Simulation summary

r²SCAN gives monoclinic Nb6C5N (C2/m, No. 12) a volume of 11.2 Å3/atom.

r2SCANh predicts that monoclinic Li2Zn4W4SiO16F6 (C2/m, No. 12) has a calculated band gap of 4.44 eV.